Computed values

According to r²SCAN linear response, mean field, Rb2NiPdF6 (I4/mmm) has a mean-field T_N from linear-response exchange constants of 75 K.